Calculated properties

Crystal & Space group & System & Method & Remark & WF [eV] \\
\hline
Hf3Ru2Ni & P4/mmm & (110) surface, 4.5 Å film & HSE06 & - & 3.98 \\
AgZrHfMg & - & thin film exposing the (110) face, approx. thickness 9 Å, Au instead of the outermost Ag & SG4 & - & 3.71 \\
(100) CrMo$_{8}$W$_{2}$ surface & C2/m & 7.6 Å thick & HSE12 & - & 4.28 \\
(001) Al$_{2}$Cu$_{3}$Au surface & I4$_{1}$/amd & 17.2 Å thick & PBEsol & - & 4.63 \\
(001) PdZrGe surface & Pnma & 11.5 Å thick & r²SCAN & - & 3.55 \\
NiSc & - & thin film exposing the (110) face, thickness ≈ 9 Å & r²SCAN & - & 3.51 \\
(11-20) Ga$_{2}$MoTa$_{3}$C$_{2}$ surface & P3m1 & 7.7 Å thick & PBEsol & - & 4.04 \\
LaPTe & Pnma & (010) surface, 6.0 Å film & HSE06 & - & 4.24 \\
Zr2TiVN4 & R3m & (11-20) surface, 4.6 Å film & HSE06 & - & 2.87 \\
(10-10) SnRh$_{2}$Y surface & P6$_{3}$/mmc & 7.7 Å thick & r²SCAN & - & 3.74 \\
(101) AlY$_{8}$ surface & I4/mmm & 8.7 Å thick & AM05 & - & 2.10 \\
(11-20) Ni$_{2}$MoSi$_{3}$ surface & R3m & 7.5 Å thick & PBEsol & - & 4.75 \\
(11-20) CuBaSi surface & P-6m2 & 8.2 Å thick & r²SCAN+SOC & - & 2.84 \\
(10-10) SnIn$_{6}$ surface & R-3 & 8.1 Å thick & PBEsol & doubtful & 3.95 \\
(110) Y$_{2}$Mg$_{3}$ surface & P4/mmm & 5.3 Å thick & r²SCAN & - & 3.57 \\
(100) Ga$_{3}$CuBa surface & I4mm & 8.8 Å thick & r²SCAN-L & - & 3.29 \\